DFT results

## NdAlSi (space group I4_1md)
DFT (PBEsol) results
thermal pressure coefficient at 300 K (PBEsol): 2.54 MPa/K
absolute value of the average CLTE at 300 K, calculated with PBEsol: 9.7 10⁻⁶/K

## bismuth tantalate (space group P2/c)
r2SCAN meta-GGA results
density: 9.43 g/cm^3
cohesive energy per atom: 6.00 eV per atom
observed: BiTaO4 (phase not stated): density = 9.149 g/cm³ (from XRD lattice parameters)

## KZnAl3Ge (space group Cmcm)
DFT (PBE) results
E_form: -0.03 eV per atom

## Ra2BiAcO6 (space group Fm-3m)
HSE06 hybrid DFT results
calculated bandgap: 3.49 eV

## Na5YW4O16 (space group I4_1/a)
HSE06 hybrid DFT results
calculated bandgap: 5.72 eV

## CaPdSn (space group F-43m)
the learned potential PET-MAD, at its own relaxed structure and not DFT's results
volume V after geometry optimisation with a machine-learned force field: 25.03 A^3/atom
E_f (MLIP energies, MLIP-relaxed geometries): -0.683 eV per atom
ML-potential decomposition energy (negative if stable, all structures relaxed with the same potential): 160 meV per atom

## V2GaAl5 (space group P4/mmm)
r2SCAN meta-GGA results
transport spin polarization (negative if minority spins dominate): 0.0 %
minimum plasma energy ħω_p over all directions: 1.25 eV
ωp (maximum over directions): 1.33 eV
ρλ product: 88.2 10⁻¹⁶ Ω m²
resistivity–mean free path product along the most favorable axis: 84.5 10⁻¹⁶ Ω m²
worst-axis ρλ product: 90.2 10⁻¹⁶ Ω m²

## ErMgGa3 (space group Imma)
r2SCAN meta-GGA results
remark: 4f moments left out
magnetic moment per atom: 0.00 μ_B/atom

## Sr3SnGeN2 (space group P21/m)
r2SCAN+rVV10 results
magnetic moment per atom: 0.00 μ_B/atom

## gallium oxide (space group Cc)
r2SCAN meta-GGA results
electronic part of the relative permittivity (εel): 3.14
lowest zone-center optical phonon frequency: 99 cm-1
highest optical phonon frequency for q → 0 including the nonanalytic term: 811 cm-1
mean polar phonon frequency: 304 cm-1
observed: Ga2O3 (β, C2/m): electronic permittivity = 3.57

## LiDyTi2O6 (space group Pmn21)
r2SCAN meta-GGA results
E_form: -3.35 eV per atom

## ScBeSi2 (space group I4/mmm)
isotropic Eliashberg theory in r2SCAN results
isotropic Eliashberg Tc (r2SCAN): 1.4 K

## Rb2NaScCl6 (space group Fm-3m)
r2SCAN+rVV10 results
volume per atom: 27.1 A^3/atom

## Cs2GaF5 (space group P4/mmm)
r2SCAN meta-GGA results
calculated bandgap: 6.51 eV

## KNa4In2 (space group Pmmn)
r2SCAN+rVV10 results
volume per atom: 33.6 A^3/atom

## Ni3UO6 (space group R3)
r2SCAN+U results
calculated lowest direct bandgap: 1.84 eV